PBE0-D3(BJ)//ωB97X-D3(BJ) predicts that the H-loss channel forming TaHCl⁻ in DEA to gaseous TaH2Cl (remark: not checked against measurements; a ground state's spin is unsure) has a thermochemical threshold Eth(0 K) of 1.95 eV.